Calculated properties

crystal, symmetry, method, result
orthorhombic YScCu4, Immm, r2SCAN, mean Y Bader volume 15.2 Å^3; mean Sc Bader volume 11.7 Å^3; mean Cu Bader volume 18.6 Å^3
triclinic C12H19BiCl2N2, P-1, r²SCAN+rVV10, hole mass 24° off [1−11] 5.0 m_0; hole mass 6° off [11−1] 5.9 m_0; hole mass 10° off [011] 36 m_0